Computed values

Task: estimate the DFT (r2SCAN) result for Sr2Mg3Se5 [R-3m] (carriers: holes, level: amset, length: 16, thickness: 5, oxide: 1, gates: 2, supply: 0.7, off: -8).
Answer: subthreshold swing of the p-type transistor 71 mV per decade, drain-induced barrier lowering of the p-type transistor 59 mV/V, mobility of holes along the channel 35.4 cm²/(V s) and rate at which polar phonons scatter the channel's holes 141.2 per ps